DFT results

Q: What does r2SCAN shifted to the HSE06 gap give for paralammerite (Cu$_{3}$(AsO$_{4}$)$_{2}$)?
A: The direct optical absorption onset E$_{onset}$ at 1 μm⁻¹ is 3.72 eV, the calculated blueshift of the absorption onset from the bandgap is 0.12 eV, the direct optical absorption onset E$_{onset}$ at 10 μm⁻¹ is 4.00 eV, the direct optical absorption coefficient α at λ = 589 nm is 0.00 per μm and the η$_{max}$ of an ideal 0.5 μm thick solar cell (direct transitions only) is 0.7 %.

Q: What does r2SCAN+rVV10 shifted to the HSE06 gap give for Sr$_{2}$ScO$_{3}$I (No. 129)?
A: The direct optical absorption onset E$_{onset}$ at 1 μm⁻¹ is 5.33 eV, the calculated blueshift of the absorption onset from the bandgap is 0.35 eV, the direct optical absorption onset E$_{onset}$ at 10 μm⁻¹ is 6.01 eV, the direct optical absorption coefficient α at λ = 589 nm is 0.00 per μm and the η$_{max}$ of an ideal 0.5 μm thick solar cell (direct transitions only) is 0.0 %.

Task: estimate the r2SCAN+rVV10 shifted to the HSE06 gap result for C$_{18}$H$_{32}$CdN$_{6}$O$_{6}$S$_{2}$ (No. 2).
Answer: direct optical absorption onset E$_{onset}$ at 1 μm⁻¹ 3.88 eV, calculated blueshift of the absorption onset from the bandgap 0.04 eV, direct optical absorption onset E$_{onset}$ at 10 μm⁻¹ 4.30 eV, direct optical absorption coefficient α at λ = 589 nm 0.00 per μm and η$_{max}$ of an ideal 0.5 μm thick solar cell (direct transitions only) 0.1 %

Q: What does r2SCAN+U+rVV10 shifted to the HSE06 gap give for Li$_{2}$PbMnBr$_{6}$ (No. 146)?
A: The direct optical absorption onset E$_{onset}$ at 1 μm⁻¹ is 4.40 eV, the calculated blueshift of the absorption onset from the bandgap is 0.15 eV, the direct optical absorption onset E$_{onset}$ at 10 μm⁻¹ is 4.55 eV, the direct optical absorption coefficient α at λ = 589 nm is 0.00 per μm and the η$_{max}$ of an ideal 0.5 μm thick solar cell (direct transitions only) is 0.0 %.

Task: estimate the r2SCAN shifted to the HSE06 gap with spin–orbit coupling result for PbCd(SeO$_{3}$)$_{2}$ (No. 148).
Answer: direct optical absorption onset E$_{onset}$ at 1 μm⁻¹ 3.86 eV, calculated blueshift of the absorption onset from the bandgap 0.01 eV, direct optical absorption onset E$_{onset}$ at 10 μm⁻¹ 4.20 eV, direct optical absorption coefficient α at λ = 589 nm 0.00 per μm and η$_{max}$ of an ideal 0.5 μm thick solar cell (direct transitions only) 0.1 %

Q: What does r2SCAN+rVV10 shifted to the HSE06 gap give for C$_{14}$H$_{9}$F$_{5}$N$_{2}$O$_{2}$ (No. 4)?
A: The direct optical absorption onset E$_{onset}$ at 1 μm⁻¹ is 4.87 eV, the calculated blueshift of the absorption onset from the bandgap is 0.00 eV, the direct optical absorption onset E$_{onset}$ at 10 μm⁻¹ is 4.96 eV, the direct optical absorption coefficient α at λ = 589 nm is 0.00 per μm and the η$_{max}$ of an ideal 0.5 μm thick solar cell (direct transitions only) is 0.0 %.

Task: estimate the r2SCAN+rVV10 shifted to the HSE06 gap result for C$_{13}$H$_{10}$BrNO (No. 4).
Answer: direct optical absorption onset E$_{onset}$ at 1 μm⁻¹ 3.23 eV, calculated blueshift of the absorption onset from the bandgap 0.16 eV, direct optical absorption onset E$_{onset}$ at 10 μm⁻¹ 3.23 eV, direct optical absorption coefficient α at λ = 589 nm 0.00 per μm and η$_{max}$ of an ideal 0.5 μm thick solar cell (direct transitions only) 2.5 %

Q: What does r2SCAN+U shifted to the HSE06 gap give for CsAlVF$_{6}$ (No. 74)?
A: The direct optical absorption onset E$_{onset}$ at 1 μm⁻¹ is 4.85 eV, the calculated blueshift of the absorption onset from the bandgap is 1.36 eV, the direct optical absorption onset E$_{onset}$ at 10 μm⁻¹ is 10.02 eV, the direct optical absorption coefficient α at λ = 589 nm is 0.00 per μm and the η$_{max}$ of an ideal 0.5 μm thick solar cell (direct transitions only) is 0.0 %.

Q: What does r2SCAN shifted to the HSE06 gap give for wadeite-type K$_{2}$HfSi$_{3}$O$_{9}$?
A: The direct optical absorption onset E$_{onset}$ at 1 μm⁻¹ is 7.54 eV, the calculated blueshift of the absorption onset from the bandgap is 0.87 eV, the direct optical absorption onset E$_{onset}$ at 10 μm⁻¹ is 7.79 eV, the direct optical absorption coefficient α at λ = 589 nm is 0.00 per μm and the η$_{max}$ of an ideal 0.5 μm thick solar cell (direct transitions only) is 0.0 %.

Q: What does r2SCAN+rVV10 shifted to the HSE06 gap give for CsLiTlCl$_{3}$ (No. 11)?
A: The direct optical absorption onset E$_{onset}$ at 1 μm⁻¹ is 5.04 eV, the calculated blueshift of the absorption onset from the bandgap is 0.33 eV, the direct optical absorption onset E$_{onset}$ at 10 μm⁻¹ is 5.22 eV, the direct optical absorption coefficient α at λ = 589 nm is 0.00 per μm and the η$_{max}$ of an ideal 0.5 μm thick solar cell (direct transitions only) is 0.0 %.

Task: estimate the r2SCAN shifted to the HSE06 gap with spin–orbit coupling result for Tl$_{2}$SrCaCl$_{6}$ (No. 146).
Answer: direct optical absorption onset E$_{onset}$ at 1 μm⁻¹ 5.13 eV, calculated blueshift of the absorption onset from the bandgap 0.10 eV, direct optical absorption onset E$_{onset}$ at 10 μm⁻¹ 5.15 eV, direct optical absorption coefficient α at λ = 589 nm 0.00 per μm and η$_{max}$ of an ideal 0.5 μm thick solar cell (direct transitions only) 0.0 %

Task: estimate the r2SCAN+rVV10 shifted to the HSE06 gap result for C$_{14}$H$_{12}$CuN$_{4}$O$_{4}$ (No. 15).
Answer: direct optical absorption onset E$_{onset}$ at 1 μm⁻¹ 4.72 eV, calculated blueshift of the absorption onset from the bandgap 0.66 eV, direct optical absorption onset E$_{onset}$ at 10 μm⁻¹ 4.95 eV, direct optical absorption coefficient α at λ = 589 nm 0.00 per μm and η$_{max}$ of an ideal 0.5 μm thick solar cell (direct transitions only) 0.0 %

Q: What does r2SCAN shifted to the HSE06 gap give for Na$_{2}$Zn(CO$_{3}$)$_{2}$ (No. 148)?
A: The direct optical absorption onset E$_{onset}$ at 1 μm⁻¹ is 6.44 eV, the calculated blueshift of the absorption onset from the bandgap is 0.69 eV, the direct optical absorption onset E$_{onset}$ at 10 μm⁻¹ is 7.13 eV, the direct optical absorption coefficient α at λ = 589 nm is 0.00 per μm and the η$_{max}$ of an ideal 0.5 μm thick solar cell (direct transitions only) is 0.0 %.

Task: estimate the r2SCAN+rVV10 shifted to the HSE06 gap result for Al$_{2}$GeBr$_{8}$ (No. 12).
Answer: direct optical absorption onset E$_{onset}$ at 1 μm⁻¹ 4.40 eV, calculated blueshift of the absorption onset from the bandgap 0.16 eV, direct optical absorption onset E$_{onset}$ at 10 μm⁻¹ 4.43 eV, direct optical absorption coefficient α at λ = 589 nm 0.00 per μm and η$_{max}$ of an ideal 0.5 μm thick solar cell (direct transitions only) 0.0 %

Q: What does r2SCAN+rVV10 shifted to the HSE06 gap give for Tl$_{2}$Ac$_{2}$Ti$_{3}$O$_{10}$ (No. 139)?
A: The direct optical absorption onset E$_{onset}$ at 1 μm⁻¹ is 4.18 eV, the calculated blueshift of the absorption onset from the bandgap is 1.61 eV, the direct optical absorption onset E$_{onset}$ at 10 μm⁻¹ is 4.31 eV, the direct optical absorption coefficient α at λ = 589 nm is 0.00 per μm and the η$_{max}$ of an ideal 0.5 μm thick solar cell (direct transitions only) is 0.1 %.

Q: What does r2SCAN shifted to the HSE06 gap give for Cs$_{2}$UO$_{2}$(P$_{2}$O$_{7}$) (No. 59)?
A: The direct optical absorption onset E$_{onset}$ at 1 μm⁻¹ is 4.63 eV, the calculated blueshift of the absorption onset from the bandgap is 0.27 eV, the direct optical absorption onset E$_{onset}$ at 10 μm⁻¹ is 4.96 eV, the direct optical absorption coefficient α at λ = 589 nm is 0.00 per μm and the η$_{max}$ of an ideal 0.5 μm thick solar cell (direct transitions only) is 0.0 %.

Q: What does r2SCAN+rVV10 shifted to the HSE06 gap give for C$_{14}$H$_{12}$CdO$_{7}$ (No. 46)?
A: The direct optical absorption onset E$_{onset}$ at 1 μm⁻¹ is 4.30 eV, the calculated blueshift of the absorption onset from the bandgap is 0.01 eV, the direct optical absorption onset E$_{onset}$ at 10 μm⁻¹ is 4.30 eV, the direct optical absorption coefficient α at λ = 589 nm is 0.00 per μm and the η$_{max}$ of an ideal 0.5 μm thick solar cell (direct transitions only) is 0.0 %.

Q: What does r2SCAN shifted to the HSE06 gap give for Be(OH)$_{2}$ (No. 92)?
A: The direct optical absorption onset E$_{onset}$ at 1 μm⁻¹ is 7.59 eV, the calculated blueshift of the absorption onset from the bandgap is 0.11 eV, the direct optical absorption onset E$_{onset}$ at 10 μm⁻¹ is 8.23 eV, the direct optical absorption coefficient α at λ = 589 nm is 0.00 per μm and the η$_{max}$ of an ideal 0.5 μm thick solar cell (direct transitions only) is 0.0 %.

Q: What does r2SCAN+U+rVV10 shifted to the HSE06 gap give for KLiFe$_{2}$Br$_{8}$ (No. 147)?
A: The direct optical absorption onset E$_{onset}$ at 1 μm⁻¹ is 3.08 eV, the calculated blueshift of the absorption onset from the bandgap is 0.07 eV, the direct optical absorption onset E$_{onset}$ at 10 μm⁻¹ is 3.19 eV, the direct optical absorption coefficient α at λ = 589 nm is 0.00 per μm and the η$_{max}$ of an ideal 0.5 μm thick solar cell (direct transitions only) is 3.8 %.

Task: estimate the r2SCAN shifted to the HSE06 gap result for CuHgPO$_{4}$ (No. 12).
Answer: direct optical absorption onset E$_{onset}$ at 1 μm⁻¹ 3.80 eV, calculated blueshift of the absorption onset from the bandgap 0.02 eV, direct optical absorption onset E$_{onset}$ at 10 μm⁻¹ 3.87 eV, direct optical absorption coefficient α at λ = 589 nm 0.00 per μm and η$_{max}$ of an ideal 0.5 μm thick solar cell (direct transitions only) 0.2 %

Q: What does r2SCAN+rVV10 shifted to the HSE06 gap give for Hg$_{2}$PCl$_{2}$ (No. 12)?
A: The direct optical absorption onset E$_{onset}$ at 1 μm⁻¹ is 3.30 eV, the calculated blueshift of the absorption onset from the bandgap is 0.74 eV, the direct optical absorption onset E$_{onset}$ at 10 μm⁻¹ is 3.58 eV, the direct optical absorption coefficient α at λ = 589 nm is 0.00 per μm and the η$_{max}$ of an ideal 0.5 μm thick solar cell (direct transitions only) is 1.7 %.

Q: What does r2SCAN+rVV10 shifted to the HSE06 gap give for BaBAsS4 (Pnma)?
A: The direct optical absorption onset E$_{onset}$ at 1 μm⁻¹ is 3.51 eV, the calculated blueshift of the absorption onset from the bandgap is 0.17 eV, the direct optical absorption onset E$_{onset}$ at 10 μm⁻¹ is 3.61 eV, the direct optical absorption coefficient α at λ = 589 nm is 0.00 per μm and the η$_{max}$ of an ideal 0.5 μm thick solar cell (direct transitions only) is 1.3 %.

Q: What does r2SCAN+rVV10 shifted to the HSE06 gap give for Mg$_{3}$O(OH)$_{4}$ (No. 164)?
A: The direct optical absorption onset E$_{onset}$ at 1 μm⁻¹ is 5.88 eV, the calculated blueshift of the absorption onset from the bandgap is 0.04 eV, the direct optical absorption onset E$_{onset}$ at 10 μm⁻¹ is 6.98 eV, the direct optical absorption coefficient α at λ = 589 nm is 0.00 per μm and the η$_{max}$ of an ideal 0.5 μm thick solar cell (direct transitions only) is 0.0 %.

Q: What does r2SCAN+rVV10 shifted to the HSE06 gap give for Na$_{3}$Pm$_{2}$AcS$_{6}$ (No. 12) (remark: 4f levels left out)?
A: The direct optical absorption onset E$_{onset}$ at 1 μm⁻¹ is 3.76 eV, the calculated blueshift of the absorption onset from the bandgap is 0.53 eV, the direct optical absorption onset E$_{onset}$ at 10 μm⁻¹ is 3.84 eV, the direct optical absorption coefficient α at λ = 589 nm is 0.00 per μm and the η$_{max}$ of an ideal 0.5 μm thick solar cell (direct transitions only) is 0.5 %.

Q: What does r2SCAN shifted to the HSE06 gap give for Lu$_{2}$Hf$_{2}$O$_{7}$ (No. 12)?
A: The direct optical absorption onset E$_{onset}$ at 1 μm⁻¹ is 6.14 eV, the calculated blueshift of the absorption onset from the bandgap is 0.37 eV, the direct optical absorption onset E$_{onset}$ at 10 μm⁻¹ is 7.10 eV, the direct optical absorption coefficient α at λ = 589 nm is 0.00 per μm and the η$_{max}$ of an ideal 0.5 μm thick solar cell (direct transitions only) is 0.0 %.

Q: What does r2SCAN shifted to the HSE06 gap give for Na3DyEr2S6 (C2/m) (remark: 4f levels left out)?
A: The direct optical absorption onset E$_{onset}$ at 1 μm⁻¹ is 4.09 eV, the calculated blueshift of the absorption onset from the bandgap is 0.86 eV, the direct optical absorption onset E$_{onset}$ at 10 μm⁻¹ is 4.15 eV, the direct optical absorption coefficient α at λ = 589 nm is 0.00 per μm and the η$_{max}$ of an ideal 0.5 μm thick solar cell (direct transitions only) is 0.0 %.

Q: What does r2SCAN+rVV10 shifted to the HSE06 gap give for MgScInBr$_{6}$ (No. 149)?
A: The direct optical absorption onset E$_{onset}$ at 1 μm⁻¹ is 3.24 eV, the calculated blueshift of the absorption onset from the bandgap is 0.21 eV, the direct optical absorption onset E$_{onset}$ at 10 μm⁻¹ is 3.39 eV, the direct optical absorption coefficient α at λ = 589 nm is 0.00 per μm and the η$_{max}$ of an ideal 0.5 μm thick solar cell (direct transitions only) is 2.5 %.

Q: What does r2SCAN+rVV10 shifted to the HSE06 gap give for TlErCdCl$_{6}$ (No. 163) (remark: 4f levels left out)?
A: The direct optical absorption onset E$_{onset}$ at 1 μm⁻¹ is 5.00 eV, the calculated blueshift of the absorption onset from the bandgap is 0.29 eV, the direct optical absorption onset E$_{onset}$ at 10 μm⁻¹ is 5.79 eV, the direct optical absorption coefficient α at λ = 589 nm is 0.00 per μm and the η$_{max}$ of an ideal 0.5 μm thick solar cell (direct transitions only) is 0.0 %.

Q: What does r2SCAN shifted to the HSE06 gap give for Li$_{2}$HfF$_{6}$ (No. 162)?
A: The direct optical absorption onset E$_{onset}$ at 1 μm⁻¹ is 10.03 eV, the calculated blueshift of the absorption onset from the bandgap is 0.12 eV, the direct optical absorption onset E$_{onset}$ at 10 μm⁻¹ is 10.12 eV, the direct optical absorption coefficient α at λ = 589 nm is 0.00 per μm and the η$_{max}$ of an ideal 0.5 μm thick solar cell (direct transitions only) is 0.0 %.

Q: What does r2SCAN+U+rVV10 shifted to the HSE06 gap give for RaFeCl$_{4}$ (No. 98)?
A: The direct optical absorption onset E$_{onset}$ at 1 μm⁻¹ is 4.04 eV, the calculated blueshift of the absorption onset from the bandgap is 0.39 eV, the direct optical absorption onset E$_{onset}$ at 10 μm⁻¹ is 5.53 eV, the direct optical absorption coefficient α at λ = 589 nm is 0.00 per μm and the η$_{max}$ of an ideal 0.5 μm thick solar cell (direct transitions only) is 0.0 %.

Task: estimate the r2SCAN+rVV10 shifted to the HSE06 gap result for Sr$_{4}$SBr$_{6}$ (No. 137).
Answer: direct optical absorption onset E$_{onset}$ at 1 μm⁻¹ 5.03 eV, calculated blueshift of the absorption onset from the bandgap 0.09 eV, direct optical absorption onset E$_{onset}$ at 10 μm⁻¹ 5.74 eV, direct optical absorption coefficient α at λ = 589 nm 0.00 per μm and η$_{max}$ of an ideal 0.5 μm thick solar cell (direct transitions only) 0.0 %

Q: What does r2SCAN shifted to the HSE06 gap give for thortveitite-type Ca2As2O7 (C2/m)?
A: The direct optical absorption onset E$_{onset}$ at 1 μm⁻¹ is 5.79 eV, the calculated blueshift of the absorption onset from the bandgap is 0.09 eV, the direct optical absorption onset E$_{onset}$ at 10 μm⁻¹ is 6.75 eV, the direct optical absorption coefficient α at λ = 589 nm is 0.00 per μm and the η$_{max}$ of an ideal 0.5 μm thick solar cell (direct transitions only) is 0.0 %.